Computed values

monoclinic WO3 [P21/c], +2% biaxial strain in the (001) plane by DFT (PBEsol) => ΔE vs. the undeformed cell 2.748 meV/atom, direction-averaged in-plane stress σ_ip (positive for tension) 1.051 GPa